DFT results

Within r2SCAN+rVV10, one NH3 molecule in P-doped amorphous SiO2 (PSG) with eight Si atoms for every P atom (simulation cell Si32P4O74) (at the top of the barrier for crossing a ring of 8 Si and 8 O at one periodic cell's bottleneck, centred 1.89 Å from the nearest atom of the undisturbed structure, closest gas–glass contact H–O 1.95 Å) (remark: the glass is a bond-switching model; a lower path may be missing) is found to have a guest harm. vib. freq. (highest, glass fixed) of 3570 cm^-1, a rigid-host harmonic frequency ω of guest mode 2 (in descending order of frequency) of 3530 cm^-1, a 3rd largest harmonic wavenumber of the guest species with the host immobilized of 3420 cm^-1, a rigid-host harmonic frequency ω of guest mode 4 (in descending order of frequency) of 1670 cm^-1, a rigid-host harmonic frequency ω of guest mode 5 (in descending order of frequency) of 1650 cm^-1 and a rigid-host harmonic frequency ω of guest mode 6 (in descending order of frequency) of 1210 cm^-1.
Within ωB97M-V//ωB97X-D3(BJ), the gas-phase dissociative ionization e⁻ + Co(CO)2(NO)(CNMe) → Co(CO)(NO)(CNMe) + CO⁺ + 2 e⁻ (CNMe: methyl isocyanide) (remark: not checked against measurements; spin-contaminated) is found to have a 0 K thermochemical threshold energy of 15.36 eV.
Within PBE0-D3(BJ)//ωB97X-D3(BJ), the gas-phase dissociative electron attachment e⁻ + GeMe3(NC4H8) → GeMe3⁻ + NC4H8 (ligand: pyrrolidino) (remark: not checked against measurements) is found to have a 0 K thermochemical threshold energy of 1.95 eV.
Within rev-vdW-DF2, CO adsorbed on the Al-terminated Al3Ti(110) surface (remark: this method missed its lab check on binding energies) is found to have a harmonic ΔG_ads at 200 °C, 10 Pa of -0.13 eV, a harmonic ΔG_ads at 300 °C, 10 Pa of 0.10 eV and a harmonic ΔG_ads at 400 °C, 10 Pa of 0.32 eV.
Within HISS, a regular O atom near the interface of amorphous Al2O3 on ZnO(11-20) (3.5 Å into the amorphous Al2O3 from interface 2, total charge +1, reaction: O-H → H on another O, sought towards the channel's middle) (remark: one path at one site in one model; the bonds that change differ from those named; not checked against measurements) is found to have an activation barrier in the forward direction of 0.40 eV, a backward barrier of 1.20 eV and a reaction energy ΔE_r (E_FS − E_IS) of -0.79 eV.
Within rev-vdW-DF2 on r2SCAN+rVV10 geometries, one Rh atom on free-standing monolayer 1H-MoS2 with two S vacancies, one in each face and as close as they can be, at 2% biaxial tension (remark: the same calculation in r2SCAN+rVV10 missed its lab check) is found to have an E_sheet + E_free atom − E_sheet+atom at the most stable site of 5.09 eV, a ΔE_TS for atom permeation, referenced to the gas-phase atom of -3.65 eV, an energy of the most strongly bound site measured from the adatom state on the pristine sheet of -1.70 eV and a saddle-point energy for permeation through the sheet, relative to an adatom on the pristine sheet of -0.26 eV.
the reaction of adsorbed Al(CH3CH(CH2)CH3)3 with adsorbed RhCl(PF3)2 to give adsorbed Al(CH3CH(CH2)CH3)3Cl and Rh(PF3)2 on the Al/Rh-terminated (110) surface of RhAl was studied in r2SCAN+rVV10//rev-vdW-DF2 (remark: this method puts whole depositions too far uphill), where its ΔE_r (each adsorbed species calculated separately) equals -0.45 eV.
the aqueous-phase ligand exchange [Co(H2O)6]²⁺ + S2O3²⁻ → [Co(S2O3)(H2O)5] + H2O (ligand, in any protonation state: thiosulfate) was studied in ωB97M-V/C-PCM//B3LYP-D4 with no outer waters (remark: the same calculation in ωB97M-V/SMD missed its lab check), where its lg K for complex formation at 25 °C equals 13.7.
Within scalar-relativistic LDA, a free pair of neutral aluminum and platinum atoms (lowest-lying state found, central collision (b = 0), energy in the centre-of-mass frame) (remark: not checked against measurements; lacks spin-orbit coupling, which matters here) is found to have a turning-point distance for a collision energy of 1 eV of 1.617 Å, a turning-point distance for a collision energy of 3 eV of 1.565 Å, a turning-point distance for a collision energy of 10 eV of 1.443 Å, a turning-point distance for a collision energy of 30 eV of 1.265 Å and a turning-point distance for a collision energy of 100 eV of 1.026 Å.
Within LAK ΔSCF on r2SCAN geometries, an In atom (neighbours O at 2.00, 2.03, 2.08 and 2.19 Å; nearest metal Zn at 2.82 Å; 2.39 Å from the defect) at an O vacancy (charge +2; the missing O was bonded to 4 In; nearest metals In at 2.4 Å, In at 2.4 Å, In at 2.5 Å, In at 2.7 Å and Zn at 3.0 Å) in amorphous In-Zn mixed oxide with a molar In-to-Zn ratio of 1:2 (remark: not checked against measurements; a learned potential made the glass; the structure isn't a minimum in HSE06; without the cell's charged background, about 0.2 eV higher per unit of positive charge) is found to have an In 3d core-level binding energy shift relative to the In average in the defect-free film of 0.52 eV.
Within LAK on r2SCAN geometries, an O atom (bonded to 2 In and 1 Zn at 1.89 to 2.05 Å) in amorphous InGaZnO4 (cooled at 270 K/ps) (defect-free, quenched sample 2) (remark: such values missed their lab check; a learned potential made the glass) is found to have a NQCC C_Q for ¹⁷O of 5.28 MHz.
Within HSE06 on r2SCAN geometries, a metal with a share of the trapped electrons at an O vacancy holding one H (charge -1; with two electrons trapped on metals) in amorphous In-Zn mixed oxide with a molar In-to-Zn ratio of 1:1 (remark: such values missed their lab check, which had only other elements; a learned potential made the glass; most sites may ionize in a larger cell; some sites aren't minima in HSE06; most sites are probably less stable than at charge +1) is found to have a mean abs(C_Q) of ¹¹⁵In over 8 sites where the atom is In of 280 MHz, a min. absolute ¹¹⁵In QCC (C_Q, 8 In sites) of 63 MHz, a maximum magnitude of the ¹¹⁵In quadrupolar coupling constant C_Q over 8 In sites of 552 MHz and a 1σ spread in the magnitude of C_Q(¹¹⁵In) across 8 In sites of 150 MHz.
gaseous MgF(OH)⁻ (doublet, anion of: fluoro(hydroxo)magnesium) was studied in ωB97X-D3(BJ), where its Mg-F internuclear distance equals 1.824 Å, its Mg-O internuclear distance equals 1.877 Å and its F–Mg–O angle equals 126 °.
the splitting of surface-bound SiH2Cl2 into surface-bound SiHCl2 and H on the Ni/Si-terminated (111) face of NiSi already carrying 2.6 adsorbed silicon atoms per square nanometer (slab area 1.16 × 10⁻¹⁴ cm² per cell) was studied in r2SCAN+rVV10//rev-vdW-DF2 (remark: the same calculation in rev-vdW-DF2 missed its lab check on clean surfaces' barriers; it binds differently on the clean surface), where its ΔE_TS relative to the clean surface (gas-phase reference for both) equals 0.16 eV.
Within PBE0-D3(BJ)//ωB97X-D3(BJ), B⁻ production from gas-phase BCl by electron attachment with Cl atom loss (remark: not checked against measurements) is found to have a 0 K thermochemical threshold energy of 4.78 eV.
Within rev-vdW-DF2 on r2SCAN+rVV10 geometries, one Au atom on free-standing pristine graphene, at 6% biaxial tension (remark: the same calculation in r2SCAN+rVV10 missed its lab check) is found to have an E_sheet + E_free atom − E_sheet+atom at the most stable site of 0.51 eV and a ΔE_TS for atom permeation, referenced to the gas-phase atom of 7.41 eV.
Within HSE06 (relaxed in HSE06), interstitial F in amorphous In-Ga-Zn-O with an In:Ga:Zn atomic ratio of 3:1:2 (Fermi level at the conduction band edge, relative to ½F2) (remark: a learned potential made the glass; not checked against measurements) is found to have a σ(E_f) over sites, q = -1 of 0.27 eV.
The band of the antisymmetric Mo-F stretch of F bonded to Mo (mixed with the wag of NH2 bonded to Si; motion of the slab's own bonds; 5 modes per cell) at the reacting site before the step N-MoF5* + N2H4 → N-MoF4(NHNH2)* + HF (earlier: MoF6 binds at N-H and loses F as HF; one surface proton had also moved) on NH2/NH-terminated β-Si3N4(0001) (6.0 NH2 nm⁻², 6.0 NH nm⁻²) (computational cell 1.5 nm² in area) was studied in r2SCAN+rVV10 (remark: less sure, as it couples to atoms that were held), where its share of the assigned vibration in the band equals 42 %.
Within r2SCAN+rVV10, the reaction Si-O + HCl → Si-Cl + H-O of one molecule with one Si-O bond in silicon oxycarbide (amorphous, 9 at% C, 0 at% H, model formula Si42C10O64) (one 1.68 Å bond chosen for a low-energy final state, first coordination shell 3 O + 1 C around the attacked Si and 2 Si around the leaving O, whose bond angle is 125°) (remark: the glass is a bond-switching model) is found to have a zero-point contribution to the precursor-state energy (referenced to the gas-phase molecule and pristine glass) of 0.04 eV, a ZPE correction to the barrier measured from the separated reactants (free gas and empty glass) of 0.01 eV and a ZPE correction to the reaction energy (from the gas-phase molecule and pristine glass) of 0.15 eV.
the gas-phase dissociative electron attachment e⁻ + MoCp(NH2) → Mo(NH2) + Cp⁻ was studied in CCSD(T)//ωB97X-D3(BJ) (remark: not checked against measurements; a structure keeps a stray imaginary mode), where its 0 K thermochemical threshold energy equals 2.23 eV.
Within r2SCAN-D4//PBE0-D3(BJ), the gas-phase reaction SiMe(OMe)3 + NH3 → SiMe(NH2)(OMe)2 + MeOH (remark: not checked against measurements) is found to have a heat of reaction at 298 K (ΔH, negative if exothermic) of 49.9 kJ mol⁻¹.
gaseous ReF3⁻ (quartet, anion of: rhenium trifluoride) was studied in ωB97M-V//ωB97X-D3(BJ), where its electronic energy difference (sextet minus quartet) equals 0.41 eV.
Within r2SCAN+rVV10//rev-vdW-DF2, the formation of C2H4* and an adsorbed hydrogen atom from C2H5* on silicon-terminated C49-type TiSi2(021) (Miller indices for a < c < b) (remark: the same calculation in rev-vdW-DF2 missed its lab check) is found to have a barrier height from the adsorbed reactant to the transition state of 1.71 eV.
Within scalar-relativistic r2SCAN, a single gas-phase pair of neutral Ru atoms (lowest-lying state found, central collision (b = 0), energy in the centre-of-mass frame) (remark: not checked against measurements) is found to have a turning-point distance for a collision energy of 1 eV of 1.676 Å, a turning-point distance for a collision energy of 3 eV of 1.613 Å, a turning-point distance for a collision energy of 10 eV of 1.491 Å, a turning-point distance for a collision energy of 30 eV of 1.332 Å, a turning-point distance for a collision energy of 100 eV of 1.116 Å and a turning-point distance for a collision energy of 300 eV of 0.907 Å.